Calculated properties

Q: What does DFT-PBEsol give for LaPt2GeSi in Pmm2 (+4.5% biaxial strain in the (100) plane)?
A: The a-axis lattice constant is 4.133 Å, the lattice parameter b is 4.518 Å, the c-axis lattice parameter is 10.36 Å, the volumetric mass density is 10.81 g/cm³, the mean nearest-neighbour distance is 2.638 Å and the distance from silicon to the closest atom in its first coordination shell is 2.452 Å.

Experiment gives unstrained GeO2 (phase not stated) a density of 4.2 g/cm³.
Q: What does DFT-PBE give for germanium oxide in C2/c ((001) biaxial strain, ε = -0.8%)?
A: The a-axis lattice constant is 9.167 Å, the lattice parameter b is 5.024 Å, the c-axis lattice parameter is 9.280 Å, the volumetric mass density is 3.544 g/cm³, the mean nearest-neighbour distance is 1.750 Å and the distance from germanium to the closest atom in its first coordination shell is 1.735 Å.

Q: What does PBE+D3(BJ) give for TaHfSe4 in P2/m?
A: The a-axis lattice constant is 6.078 Å, the lattice parameter b is 3.561 Å, the c-axis lattice parameter is 6.193 Å, the volumetric mass density is 8.366 g/cm³, the mean nearest-neighbour distance is 2.613 Å and the angle β between the conventional lattice vectors a and c is 90.10 deg.

Task: estimate the DFT-PBEsol result for a sheet of TiNI (+2% uniaxial strain along a shortest lattice vector).
Answer: a-axis lattice constant 3.563 Å, lattice parameter b 3.924 Å, mean nearest-neighbour distance 2.269 Å, separation of the outermost nuclei along the surface normal 5.705 Å, distance from nitrogen to the closest atom in its first coordination shell 1.996 Å and distance from nitrogen to the furthest atom in its first coordination sphere 2.031 Å

Task: estimate the DFT-PBEsol result for TiVO4 in Cmmm.
Answer: a-axis lattice constant 6.440 Å, lattice parameter b 6.501 Å, c-axis lattice parameter 2.875 Å, volumetric mass density 4.492 g/cm³, mean nearest-neighbour distance 1.919 Å and distance from vanadium to the closest atom in its first coordination shell 1.909 Å

Q: What does DFT-PBEsol give for Li2TaNbO6 in R-3?
A: The a-axis lattice constant is 5.162 Å, the c-axis lattice parameter is 13.72 Å, the volumetric mass density is 6.037 g/cm³, the mean nearest-neighbour distance is 1.982 Å, the distance from tantalum to the closest atom in its first coordination shell is 1.983 Å and the distance from tantalum to the furthest atom in its first coordination sphere is 1.983 Å.

Task: estimate the DFT-PBE result for Pb2TlTaO6 in Fm-3m.
Answer: a-axis lattice constant 8.410 Å, volumetric mass density 10.00 g/cm³ and mean nearest-neighbour distance 2.209 Å

Q: What does DFT (r2SCAN) give for Hf5ZrCN5 in Cm (uniaxial strain ε = -2.4% along [001])?
A: The a-axis lattice constant is 16.84 Å, the lattice parameter b is 3.237 Å, the c-axis lattice parameter is 5.451 Å, the volumetric mass density is 12.62 g/cm³, the mean nearest-neighbour distance is 2.237 Å and the distance from hafnium to the closest atom in its first coordination shell is 2.213 Å.

Task: estimate the DFT-PBEsol result for WMoN2 in P-6m2 (P-6m2 ordered phase, 12% dissimilar pairs).
Answer: a-axis lattice constant 2.835 Å, c-axis lattice parameter 11.37 Å, volumetric mass density 12.91 g/cm³ and mean nearest-neighbour distance 2.159 Å

Q: What does DFT-PBEsol give for GePtF6 in R-3m (remark: doubtful)?
A: The a-axis lattice constant is 8.684 Å and the average distance from the Ge site to its 12 nearest neighbors is 2.840 Å.

Task: estimate the DFT-PBEsol result for Bi2RuVO6 in P4/mmm.
Answer: a-axis lattice constant 5.439 Å, c-axis lattice parameter 3.984 Å, volumetric mass density 9.384 g/cm³, mean nearest-neighbour distance 2.081 Å, distance from bismuth to the closest atom in its first coordination shell 2.719 Å and distance from bismuth to the furthest atom in its first coordination sphere 2.769 Å

Q: What does DFT-PBEsol give for Cu3Zn2Al5 in Cm (uniaxial strain ε = -2.4% along [001])?
A: The a-axis lattice constant is 12.18 Å, the lattice parameter b is 4.222 Å, the c-axis lattice parameter is 6.861 Å, the volumetric mass density is 5.264 g/cm³, the mean nearest-neighbour distance is 2.474 Å and the distance from zinc to the closest atom in its first coordination shell is 2.489 Å.

Task: estimate the DFT-PBE result for Hf3ZrO8 in P4/mmm.
Answer: a-axis lattice constant 3.604 Å, c-axis lattice parameter 10.19 Å, volumetric mass density 9.463 g/cm³ and mean nearest-neighbour distance 2.206 Å

Task: estimate the DFT-PBE result for GeHf5N8 in I-4 ((001) biaxial strain, ε = -2%).
Answer: a-axis lattice constant 7.340 Å, c-axis lattice parameter 7.715 Å, volumetric mass density 8.606 g/cm³, mean nearest-neighbour distance 1.984 Å, distance from nitrogen to the closest atom in its first coordination shell 1.907 Å and distance from nitrogen to the furthest atom in its first coordination sphere 2.089 Å

Task: estimate the DFT-PBE result for CsRbI8 in Pc (-2% biaxial strain in the (001) plane).
Answer: a-axis lattice constant 10.51 Å, lattice parameter b 8.952 Å, c-axis lattice parameter 11.80 Å, volumetric mass density 4.033 g/cm³, mean nearest-neighbour distance 3.105 Å and distance from iodine to the closest atom in its first coordination shell 2.827 Å

Q: What does DFT-PBEsol give for MgCd2Mn3Te6 in P4/mmm?
A: The a-axis lattice constant is 4.105 Å, the c-axis lattice parameter is 17.62 Å, the volumetric mass density is 6.597 g/cm³, the mean nearest-neighbour distance is 2.894 Å, the distance from cadmium to the closest atom in its first coordination shell is 2.903 Å and the distance from cadmium to the furthest atom in its first coordination sphere is 2.995 Å.

Task: estimate the DFT-PBEsol result for SnTiC2 in R-3m.
Answer: a-axis lattice constant 3.211 Å, c-axis lattice parameter 15.54 Å, volumetric mass density 6.842 g/cm³, mean nearest-neighbour distance 2.237 Å, distance from carbon to the closest atom in its first coordination shell 2.211 Å and distance from carbon to the furthest atom in its first coordination sphere 2.314 Å

Task: estimate the DFT-PBE result for GaAl2Sb3 in P3m1 (+1.2% uniaxial strain along [0001]).
Answer: a-axis lattice constant 4.396 Å, c-axis lattice parameter 10.89 Å, volumetric mass density 4.453 g/cm³, mean nearest-neighbour distance 2.699 Å, distance from gallium to the closest atom in its first coordination shell 2.699 Å and distance from gallium to the furthest atom in its first coordination sphere 2.709 Å

Task: estimate the PBE+U result for Zn2Ta2VO8 in C2/c.
Answer: a-axis lattice constant 19.53 Å, lattice parameter b 5.959 Å, c-axis lattice parameter 5.314 Å and angle β between the conventional lattice vectors a and c 90.20 deg

In experiments on NbAs (I41md), a = 3.452, c = 11.68 Å (NbAs type) and the density is 7.93 g/cm³ (tetragonal).
Q: What does DFT-PBEsol give for niobium arsenide in I4_1md?
A: The a-axis lattice constant is 3.442 Å, the c-axis lattice parameter is 11.58 Å, the volumetric mass density is 8.127 g/cm³, the mean nearest-neighbour distance is 2.603 Å, the distance from niobium to the closest atom in its first coordination shell is 2.603 Å and the distance from niobium to the furthest atom in its first coordination sphere is 2.610 Å.

Task: estimate the PBE+U result for Ba2La2Cr4O11 in Cmmm.
Answer: a-axis lattice constant 8.023 Å, lattice parameter b 15.74 Å and c-axis lattice parameter 3.973 Å

Q: What does DFT (r2SCAN) give for an ultrathin sheet of MnSb2F12?
A: The a-axis lattice constant is 5.109 Å, the lattice parameter b is 5.542 Å, the mean nearest-neighbour distance is 1.910 Å, the separation of the outermost nuclei along the surface normal is 7.387 Å, the distance from manganese to the closest atom in its first coordination shell is 2.110 Å and the distance from manganese to the furthest atom in its first coordination sphere is 2.115 Å.

Task: estimate the DFT-PBE result for Nd3Pr5CoAl3 in P6_3mc.
Answer: a-axis lattice constant 10.66 Å and c-axis lattice parameter 7.012 Å

Task: estimate the PBE+U result for K2NiSn2O6 in C222_1.
Answer: a-axis lattice constant 6.774 Å, lattice parameter b 10.84 Å and c-axis lattice parameter 11.37 Å